WC predicts that Sr2ZnAl3 [Cm] has a N(E) within ~0.4 eV of EF of 0.454 states/eV per atom.
DFT-HSE06 gives SrSi2 (strontium disilicide) [#166] a N(E) within ~0.4 eV of EF of 0.122 states/eV per atom.
DFT-PBEsol gives a Ca atom occupying a Nb lattice site (4-fold site) in Ba2Nb5O9 [#123] (1 out of 10) a N(E) within ~0.4 eV of EF of 0.279 states/eV per atom.
DFT-HSE06 predicts that a neutral Ga-site vacancy (next to 4 Ag, 6 Ga and 2 Mg) in MgAg2Ga5 [#55] (supercell of 32 atoms) has a N(E) within ~0.4 eV of EF of 0.280 states/eV per atom.
DFT-PBEsol gives a Si atom occupying an Al lattice site in Sc2VAlO6 [#146] (1 out of 4) a N(E) within ~0.4 eV of EF of 0.341 states/eV per atom, a spin polarization P close to the Fermi level of 99.98 %, a total magnetization of the cell of 9 Bohr magnetons and a maximum site-projected spin moment of 1.642 Bohr magnetons.
DFT-r2SCAN predicts that a Nb atom occupying an Ir lattice site in CrIr3 [#221] (1 out of 24) has a N(E) within ~0.4 eV of EF of 0.721 states/eV per atom, a spin polarization P close to the Fermi level of 29.04 %, a total magnetization of the cell of 12.71 Bohr magnetons and a maximum site-projected spin moment of 2.503 Bohr magnetons.
DFT-PBEsol gives Au substituting for Pd in PdNi3GeSi3 [R3] (1 in 4) a N(E) within ~0.4 eV of EF of 0.423 states/eV per atom.
DFT-HSE06 gives MnAl2 [#70] a N(E) within ~0.4 eV of EF of 0.484 states/eV per atom, a spin polarization P close to the Fermi level of -37.86 % and a maximum site-projected spin moment of 4.016 Bohr magnetons.
r2SCAN+SOC predicts that FeAl6 [Cmcm] has a N(E) within ~0.4 eV of EF of 0.307 states/eV per atom.
r2SCAN+rVV10 predicts that ScRhNiZn [#216] has a N(E) within ~0.4 eV of EF of 0.449 states/eV per atom.
HISS predicts that a neutral Hf-site vacancy (next to 5 Ge, 5 Hf and 5 Ti) in Hf5Ti5Ge6 [#38] (supercell of 32 atoms) has a N(E) within ~0.4 eV of EF of 0.372 states/eV per atom.
DFT-PBEsol predicts that an Au atom occupying a Ni lattice site (site 2 of 3) in CoNi3Cu2Al6 [#99] (8.33% Au doping) has a N(E) within ~0.4 eV of EF of 0.341 states/eV per atom, a spin polarization P close to the Fermi level of 3.90 %, a total magnetization of the cell of 1.495 Bohr magnetons and a maximum site-projected spin moment of 0.383 Bohr magnetons.
r2SCAN+D3(BJ)-ATM+SOC gives a Ru atom occupying an Ir lattice site in Ir2CuZn5 [#139] (1 out of 8) a N(E) within ~0.4 eV of EF of 0.326 states/eV per atom.
DFT-HSE06 gives a Pb atom occupying an Al lattice site (next to 6 Al, 2 Cu and 6 Ru) in Ru5CuAl6 [#12] (1 out of 12) a N(E) within ~0.4 eV of EF of 0.263 states/eV per atom.
rev-vdW-DF2 predicts that a neutral native Pt interstitial in Ca2Pt4ZnSn3 [#115] (supercell of 30 atoms) has a N(E) within ~0.4 eV of EF of 0.481 states/eV per atom.
DFT-r2SCAN gives a neutral C vacancy (site 1 of 2) in Ti5C3P2 [R-3m] (40-atom cell) a N(E) within ~0.4 eV of EF of 0.413 states/eV per atom.